Simulation summary

At the PET-OMat-S (machine-learned potential) level, AuRhTa$_2$ (space group P4/mmm, #123) shows a highest Γ-point phonon frequency of the simulation cell of 193.0 1/cm and an excess enthalpy over a mechanical mixture of P4/mmm TaRh and P4/mmm TaAu of -17.66 meV per atom.
At the EAM (force field) level, AlCuPtZr (space group F-43m, #216) shows a lowest zone-center optical phonon frequency (negative if imaginary) of 121.7 1/cm.
At the r2SCAN+SOC level, Ge4AsP3 (space group I4mm) (at 3 GPa) shows a mean atomic volume of 17.8 Å³ per atom.
According to BEEF-vdW, ScPtRhIn (space group F-43m) has a lowest zone-center optical phonon frequency (negative if imaginary) of 99.81 1/cm.
According to SCAN+rVV10, HfSrF$_6$ (space group Fm-3m, #225) has an electron effective mass of 0.66 mₑ.
At the PBEsol level, ZnAg$_2$CdBa (space group F222, #22) (remark: doubtful: it relaxed to a cell whose proportions differ from the given one's by over 8%; without LO-TO splitting) shows an ω$_{max}$(Γ) of 145 1/cm.
At the BLYP level, Ru$_2$ZrSi (space group Fm-3m, #225) (uniaxially strained by -3% along [001]) shows a mean atomic volume of 15.6 Å³ per atom.
According to HSE06+D3(BJ), La$_4$Sb$_2$S$_3$ (space group P-3m1, #164) has a formation energy of -1.93 eV per atom.